When GdVO4 (space group I41/amd) (-1% biaxial strain in the (110) plane) is calculated with DFT-PBE, the lattice strain Δd/d_0 of the (110) planes is 1.344 %.
We ran DFT-PBE on rutile (TiO₂) (-1.2% (110) biaxial strain) and found that its lattice strain Δd/d_0 of the (110) planes is 0.428 %.
We ran DFT-PBEsol on tetragonal BaFe₂PAs (space group I4mm) (-3% (110) biaxial strain) and found that its lattice strain Δd/d_0 of the (110) planes is 1.700 %.
When tetragonal FePt₂Ni (space group P4/mmm) (+2% (110) biaxial strain) is calculated with DFT-PBEsol, the lattice strain Δd/d_0 of the (110) planes is -1.316 %.
We ran DFT (LDA) on Mg3FeTe4 (space group P-4m2) (+1.2% biaxial strain in the (110) plane) and found that its lattice strain Δd/d_0 of the (110) planes is -1.725 %.
We ran DFT-PBEsol on tetragonal CaAgCoAs₂ (space group I4̄m2) (-2.25% (110) biaxial strain) (remark: not the ground state) and found that its lattice strain Δd/d_0 of the (110) planes is 3.376 %.
When tetragonal WCrO₄ (space group P4̄2₁m) (+3% (110) biaxial strain) is calculated with DFT-PBEsol, the lattice strain Δd/d_0 of the (110) planes is -1.022 %.
When tetragonal RuIrSi₄ (space group P4/mmm) (+2% (110) biaxial strain) is calculated with DFT-PBE, the lattice strain Δd/d_0 of the (110) planes is -3.187 %.